| compound | space group | case | method | result |
|---|---|---|---|---|
| antimony telluride | - | knocked-on tellurium atom, tetradymite, 3 × Sb coordination, 140-atom box at 0 K, r2SCAN+rVV10 equilibrium lattice, recoil about 3° off [000-1] and 121° off a bond, impact parameter 2.2 Å to the Sb atom 4.8 Å downstream, one 10.9 eV trajectory | r2SCAN molecular dynamics | time of maximum potential energy 231.5 fs; displacement of the primary knock-on atom from its lattice site at maximum potential energy 4.35 angstrom; d_min(Sb–Sb) reached in the cell 3.53 angstrom; minimum Sb–Te pair separation r_min attained in the simulation box 2.63 angstrom; d_min(Te–Te) reached in the cell 2.51 angstrom |
| cubic boron nitride | F-43m, #216 | knocked-on boron atom, E_recoil = 74 eV, single run, T = 0 K, N = 184 atoms, CN = 4 (N), PKA direction [0.34 0.92 -1], 49° off the PKA→N bond vector, impact parameter b = 0.6 Å to B 2.5 Å ahead | r2SCAN molecular dynamics | time of maximum potential energy 31.8 fs; displacement of the primary knock-on atom from its lattice site at maximum potential energy 3.12 angstrom; d_min(B–B) reached in the cell 1.03 angstrom; minimum B–N pair separation r_min attained in the simulation box 0.87 angstrom; d_min(N–N) reached in the cell 1.74 angstrom |
| tungsten diselenide | - | knocked-on tungsten atom, 2H, bonded to 6 Se, 150-atom periodic cell, 0 K, lattice optimised with r2SCAN+rVV10, four-index PKA direction [1 -0.71 -0.29 -0.73], 24° from the closest bond, path 1.0 Å from the Se atom lying 2.3 Å ahead, E_R = 27.1 eV (single run) | r2SCAN molecular dynamics | time of maximum potential energy 171.0 fs; displacement of the primary knock-on atom from its lattice site at maximum potential energy 3.79 angstrom; d_min(Se–Se) reached in the cell 2.00 angstrom; minimum Se–W pair separation r_min attained in the simulation box 1.86 angstrom; d_min(W–W) reached in the cell 2.30 angstrom |